Calculated properties

Within r2SCAN+U, Sr14Fe14O39 in P1 is found to have a Fe–O nearest-neighbor distance of 1.82 Å and a Sr–O nearest-neighbor distance of 2.53 Å.
Within r2SCAN+rVV10, NbI2Br2 in Immm is found to have a Nb–Br nearest-neighbor distance of 2.48 Å and a Nb–I nearest-neighbor distance of 2.76 Å.
PaNp2S3 in C2/m was studied in DFT-r2SCAN, where its Pa–S nearest-neighbor distance equals 2.77 Å and its Np–S nearest-neighbor distance equals 2.79 Å.
Within DFT-r2SCAN, Sr2Mg3Rh2 in C2/m is found to have a Mg–Rh nearest-neighbor distance of 2.70 Å and a Sr–Rh nearest-neighbor distance of 3.11 Å.
disulfur dibromide (S2Br2) in Aea2 was studied in r2SCAN+rVV10, where its smallest sulfur–sulfur separation d_min equals 1.93 Å and its S–Br nearest-neighbor distance equals 2.29 Å.
Within DFT-r2SCAN, Y5AgGa2 in I4/mcm is found to have a smallest gallium–gallium separation d_min of 2.59 Å, an Y–Ga nearest-neighbor distance of 3.01 Å and an Y–Ag nearest-neighbor distance of 3.20 Å.
Ti5Pt3 in P63/mcm was studied in DFT-r2SCAN, where its smallest titanium–titanium separation d_min equals 2.48 Å and its Ti–Pt nearest-neighbor distance equals 2.69 Å.
InGeF3 in Cm was studied in r2SCAN+rVV10, where its Ge–F nearest-neighbor distance equals 1.87 Å and its In–F nearest-neighbor distance equals 2.44 Å.
Within r2SCAN+rVV10, SbPSe3 in Pnma is found to have a P–Se nearest-neighbor distance of 2.43 Å and a Sb–Se nearest-neighbor distance of 2.62 Å.
Li4Fe3Cr3Sn2O16 in P1 was studied in r2SCAN+U, where its Li–O nearest-neighbor distance equals 1.79 Å, its Cr–O nearest-neighbor distance equals 1.86 Å, its Fe–O nearest-neighbor distance equals 1.97 Å and its Sn–O nearest-neighbor distance equals 2.03 Å.
YPt7P2 in I4/mmm was studied in DFT-r2SCAN, where its Pt–P nearest-neighbor distance equals 2.41 Å and its Y–Pt nearest-neighbor distance equals 2.83 Å.
AgNi2TeO6 in P1 was studied in r2SCAN+U, where its Te–O nearest-neighbor distance equals 1.91 Å, its Ni–O nearest-neighbor distance equals 1.99 Å and its Ag–O nearest-neighbor distance equals 2.13 Å.
Within DFT-r2SCAN, MnRh3Ir12 in P4/mmm is found to have a smallest iridium–iridium separation d_min of 2.70 Å, a Mn–Ir nearest-neighbor distance of 2.70 Å and a Rh–Ir nearest-neighbor distance of 2.70 Å.
Within DFT-r2SCAN, Ti4Mn2Zn3C3 in C2/c is found to have a Mn–C nearest-neighbor distance of 2.04 Å, a Ti–C nearest-neighbor distance of 2.08 Å and a smallest zinc–zinc separation d_min of 2.63 Å.
Y6As2TeS3 in C2/m was studied in DFT-r2SCAN, where its Y–S nearest-neighbor distance equals 2.71 Å, its Y–As nearest-neighbor distance equals 2.86 Å and its Y–Te nearest-neighbor distance equals 3.04 Å.
Ba2TeSe in R3m was studied in r2SCAN+rVV10, where its Ba–Se nearest-neighbor distance equals 3.34 Å and its Ba–Te nearest-neighbor distance equals 3.45 Å.
Within DFT-r2SCAN, Pt2Sn5 in R-3m is found to have a Pt–Sn nearest-neighbor distance of 2.75 Å.
Y2TiPt4Ge3 in P-4m2 was studied in DFT-r2SCAN, where its Pt–Ge nearest-neighbor distance equals 2.42 Å, its Ti–Pt nearest-neighbor distance equals 2.56 Å and its Y–Ge nearest-neighbor distance equals 3.08 Å.
Within r2SCAN+rVV10, RbPbTbBr6 in P-31c is found to have a Tb–Br nearest-neighbor distance of 2.81 Å, a Pb–Br nearest-neighbor distance of 3.02 Å and a Rb–Br nearest-neighbor distance of 3.37 Å.
Sc4P3S in Cmmm was studied in DFT-r2SCAN, where its Sc–P nearest-neighbor distance equals 2.62 Å and its Sc–S nearest-neighbor distance equals 2.67 Å.
Within DFT-r2SCAN, Na4CdUO6 in C2/m is found to have a U–O nearest-neighbor distance of 2.04 Å, a Cd–O nearest-neighbor distance of 2.29 Å and a Na–O nearest-neighbor distance of 2.33 Å.
Y2Rh5SiB2 in P4/mbm was studied in DFT-r2SCAN, where its Rh–B nearest-neighbor distance equals 2.26 Å, its Rh–Si nearest-neighbor distance equals 2.64 Å and its Y–B nearest-neighbor distance equals 2.66 Å.
V2Rh3Ir3 in Pmmm was studied in DFT-r2SCAN, where its Rh–Ir nearest-neighbor distance equals 2.67 Å, its smallest rhodium–rhodium separation d_min equals 2.67 Å and its V–Ir nearest-neighbor distance equals 2.67 Å.
Within r2SCAN+rVV10, CoPtS4 in P2/m is found to have a Co–S nearest-neighbor distance of 2.25 Å and a Pt–S nearest-neighbor distance of 2.37 Å.
BaGeO3 in P-1 was studied in DFT-r2SCAN, where its Ge–O nearest-neighbor distance equals 1.72 Å and its Ba–O nearest-neighbor distance equals 2.56 Å.
YAgZn4 in P6/mmm was studied in DFT-r2SCAN, where its smallest zinc–zinc separation d_min equals 2.49 Å, its Ag–Zn nearest-neighbor distance equals 2.86 Å and its Y–Zn nearest-neighbor distance equals 3.11 Å.
Within r2SCAN+rVV10, C12H9CdN3O4 in P-1 is found to have a C–H nearest-neighbor distance of 1.08 Å, a C–O nearest-neighbor distance of 1.25 Å, a C–N nearest-neighbor distance of 1.33 Å, a smallest nitrogen–nitrogen separation d_min of 1.33 Å and a Cd–O nearest-neighbor distance of 2.25 Å.
AgCdGaF6 in P-31c was studied in DFT-r2SCAN, where its Ga–F nearest-neighbor distance equals 1.90 Å, its Cd–F nearest-neighbor distance equals 2.24 Å and its Ag–F nearest-neighbor distance equals 2.47 Å.
Ca3In2Br8 in C2/m was studied in r2SCAN+rVV10, where its Ca–Br nearest-neighbor distance equals 2.85 Å and its In–Br nearest-neighbor distance equals 3.18 Å.
Ti2V2W3 in R-3m was studied in DFT-r2SCAN, where its Ti–V nearest-neighbor distance equals 2.65 Å, its smallest tungsten–tungsten separation d_min equals 2.68 Å and its V–W nearest-neighbor distance equals 2.70 Å.
Na2H2Se in C2/c was studied in DFT-r2SCAN, where its smallest hydrogen–hydrogen separation d_min equals 0.75 Å, its Na–H nearest-neighbor distance equals 2.78 Å and its Na–Se nearest-neighbor distance equals 2.97 Å.
V3GeCN in P-3m1 was studied in DFT-r2SCAN, where its V–C nearest-neighbor distance equals 2.00 Å, its V–N nearest-neighbor distance equals 2.03 Å and its V–Ge nearest-neighbor distance equals 2.65 Å.